Computed values

the reaction Cu(hfac)(vtms)* → Cu(CF3C(O)CC(CF3)O)(vtms)* + H* on Al-terminated θ-CuAl2(001) precovered with 21.9 Cu per nm², 1.83 nm² cell, hfac: hexafluoroacetylacetonate, vtms: vinyltrimethylsilane, SiC5H12 by rev-vdW-DF2 (remark: the surface itself rearranges; counts from the reactant's rearranged layer; the top may be too high, as its layer is in a higher form than the reactant's; the layer is metastable) -> C-H distance in the transition state (breaking bond) 1.43 Å, magnitude of the transition state's imaginary frequency (rigid slab) 863 cm-1, net Bader charge on the adsorbate in the transition state -0.76 e, zero-point correction to the forward barrier -0.17 eV
HCOOH* → COOH* + H* on Cp-precovered Ru(0001) (1.3 Cp/nm²), A = 1.59 nm² by rev-vdW-DF2 -> C-H distance in the transition state (breaking bond) 1.37 Å, magnitude of the transition state's imaginary frequency (rigid slab) 398 cm-1, net Bader charge on the adsorbate in the transition state -0.60 e, zero-point correction to the forward barrier -0.13 eV
CH<sub>3</sub>CH(CH<sub>3</sub>)OH* dissociation to CH<sub>3</sub>CH(CH<sub>2</sub>)OH* + H* on CH<sub>2</sub>CHCHCH<sub>2</sub>/Mo(110) with 1.8 CH<sub>2</sub>CHCHCH<sub>2</sub> species/nm², A = 1.12 nm² by rev-vdW-DF2 (remark: the layer has a lower arrangement that the search missed) -> C-H distance in the transition state (breaking bond) 1.48 Å, magnitude of the transition state's imaginary frequency (rigid slab) 1081 cm-1, net Bader charge on the adsorbate in the transition state -0.42 e, zero-point correction to the forward barrier -0.16 eV
the reaction CHCHCHC* → CCHCHC* + H* on Rh(100) by rev-vdW-DF2 -> C-H distance in the transition state (breaking bond) 1.48 Å, magnitude of the transition state's imaginary frequency (rigid slab) 693 cm-1, net Bader charge on the adsorbate in the transition state -0.68 e, zero-point correction to the forward barrier -0.14 eV